[r²SCAN+rVV10] Si2Cl6 on hydroxylated bixbyite Y2O3(111) with 3.1 bridging OH per nm², intact molecule, surface coverage 0.52 nm^-2 (remark: partly dissociated, with a bond stretched by over 18%; at best metastable, as a reacted form is lower in r2SCAN+rVV10): minimum Cl-Y distance between adsorbate Cl and surface Y = 2.88 Å, minimum Si-O distance between adsorbate Si and surface O = 1.62 Å, smallest H-acceptor separation among surface-donated O-H···Cl hydrogen bonds = 2.26 Å, largest Si-Cl bond length change upon adsorption = 0.399 Å, maximum adsorption-induced Si–Si bond length change = 0.050 Å